Q: What does ωB97X-D3(BJ) give for gaseous SnH3⁺ (singlet, cation of: tin trihydride)?
A: The net Hirshfeld charge on the Sn atom is 0.96 e and the Hirshfeld net atomic charge on each hydrogen is 0.01 e.

Q: What does HSE06 give for charge-compensated Sm-doped tetragonal ZrO2 (P42/nmc) with Sm on 18.8% of cation sites and vacancies on 4.69% of O sites (fully relaxed Zr26Sm6O61 supercell, one special quasi-random structure) (remark: not checked against measurements; the tetragonal cell is distorted, and is tetragonal only on average; nearer to cubic than to tetragonal; 4f levels left out)?
A: The computed VBM–CBM gap (counting any defect levels) is 5.4 eV.

Task: estimate the r2SCAN on r2SCAN+rVV10 geometries result for a C atom (in C6O6W; bonded to O and W; 4.3 Å above the adsorbate-free surface's top heavy atom) of reacted W(CO)6 (inserted into a surface Si-N bond) on amorphous Si3N4 surface with 4.3 NH2 and 4.3 NH groups per nm² (adsorbed at a surface density of 0.86 × 10¹⁴ per cm²) (remark: one small patch, and a learned potential made the glass; the surface is metastable, as it has a lower form; other products may be lower).
Answer: ground-state QTAIM charge of C 0.80 e, C Bader charge (core-hole state, incl. hole charge) 0.24 e and increase in the adsorbate's Bader electron population with the core hole (an overestimate of the charge transfer) 0.17

Task: estimate the PBEsol at r2SCAN's lattice result for the (N_i + N_i) complex in GaN (Cs-symmetric defect, net charge +2) (remark: the defect has a further local mode, which wasn't calculated).
Answer: minimum N-N bond distance at the defect site 1.286 Å

Task: estimate the RPBE//r2SCAN+rVV10 result for the reaction triazole → C2H3N3* (with its ring open; triazole = 1,2,4-triazole) on clean TiN(100) surface (slab cell with a surface area of 1.16 nm²) (remark: not checked against measurements).
Answer: adsorbed-product state energy with respect to the isolated reactants -0.97 eV

Task: estimate the PBE0-D3(BJ) result for the gas-phase reaction GaH2(OiPr) → GaH2(OH) + propene.
Answer: magnitude of the imaginary vibrational frequency at the first-order saddle point 1828 1/cm, RTS(C-H) for bond breaking 1.381 Å, RTS(O-C) for bond breaking 1.914 Å and transition-state O-H bond length (bond being formed) 1.257 Å

Task: estimate the scalar-relativistic LDA result for the arsenic–hafnium neutral-atom pair in isolation (lowest-energy electronic solution found, vs. two non-interacting atoms) (remark: not checked against measurements; lacks spin-orbit coupling, which matters here).
Answer: interatomic potential at 1 Å 179.7 eV, interatomic potential at 1.1 Å 112.8 eV, interatomic potential at 1.2 Å 71.34 eV, interatomic potential at 1.3 Å 45.20 eV, interatomic potential at 1.4 Å 28.37 eV and interatomic potential at 1.5 Å 16.80 eV

Task: estimate the r2SCAN result for a junction of two bcc Mo(110) electrodes separated by O at 10.7 atoms per nm² (bottom layer named first, in-plane close-packed directions parallel) (remark: this method missed its lab check; an idealized interface).
Answer: W_sep,min 1.89 J/m2

Task: estimate the TASK on r2SCAN geometries result for Si3Ge (P-4m2) with As on 3.12% of the Ge sites (3.8×10²⁰ cm⁻³) (ordered alloy, periodic array of neutral dopants, at the undoped r2SCAN lattice, no spin-orbit coupling) (remark: the same calculation in HSE06 missed its lab check).
Answer: c-axis optical effective mass of the undoped host at the same electron density in the rigid-band approximation 0.345 m_e and optical effective mass perpendicular to the c axis (undoped host, rigid bands, same electron concentration) 0.496 m_e

Q: What does DD-RSH-CAM give for Pb on Si's site in GeSi3 [P-4m2] (an ordered alloy, on the 2g site with 2 Si + 2 Ge neighbours at a mean 2.38 Å) (remark: this method missed its lab check)?
A: The sole stable charge state is 0.00 e.

Q: What does rev-vdW-DF2 give for atomic Cl adsorbed on Si-terminated tetragonal MoSi2(112) precovered with 3.2 CH per nm² (lateral cell area: 1.24 nm²) (remark: this method missed its lab check on clean surfaces)?
A: The surface binding energy of the adsorbate, Eb (negative if bound) is -4.00 eV and the weakening of adsorption relative to the clean surface (positive if weaker) is -0.22 eV.

Task: estimate the HSE06 on r2SCAN geometries result for an In atom (neighbours O at 2.12, 2.14, 2.15 and 2.15 Å; H at 1.81 Å; nearest metal In at 3.17 Å; 1.81 Å from the defect) at interstitial H (charge -1; as H on metal; nearest metals In at 1.8 Å, In at 2.0 Å, In at 2.4 Å, In at 3.2 Å and In at 3.6 Å) in amorphous indium gallium zinc oxide with an atomic ratio of In:Ga:Zn = 4:1:1 (remark: such values missed their lab check, which had only other elements; a learned potential made the glass; the structure isn't a minimum in HSE06; usually not the lowest form at this charge; includes a lasting rearrangement of the glass; the sign means little, as η is near 1).
Answer: ¹¹⁵In NQCC (C_Q) 272 MHz and quadrupolar asymmetry parameter ηQ 0.98

Task: estimate the r2SCAN result for Cl segregant at the N-terminated Cu(111)/TiN(111) coincidence interface (substitutional at the Cu site under greatest compression, 0.66 nm² per solute, 4:3 supercell matching, rotation 30°, in-plane strain in TiN of -2.4% and -2.4%) (remark: not checked against measurements; an idealized interface, with no sites tried inside the TiN).
Answer: solute segregation energy, referenced to a substitutional site in bulk Cu (negative values favour segregation) -0.32 eV

Task: estimate the B3LYP-D4/C-PCM result for the second transition state for Si–Ge bond breaking in SiGe wet etching by aqueous F⁻ (cluster model SiH2(OH)-GeH3) (3 further explicit waters, etchant at 1 mol/L, associative path; at this point: Si-Ge breaks).
Answer: d(Si–Ge) for the bond to the leaving group 3.154 Å and imaginary frequency (absolute value) 66 1/cm

Task: estimate the r2SCAN with semicore states result for an In atom (bonded to 6 O at 2.11 to 2.31 Å) in a-InGaZnO4 at a low density of 5.53 g/cm³ (no defects, quench #3) (remark: such values missed their lab check, which had only other elements; a learned potential made the glass).
Answer: ¹¹⁵In NQCC (C_Q) 145 MHz

Q: What does r2SCAN give for Nb_W in monoclinic WO3 [P21/c, #14] (remark: this charge state isn't settled)?
A: The Bader charge on Nb for defect charge state q = +2 is 2.86 e and the Bader charge on Nb for defect charge state q = -1 is 2.90 e.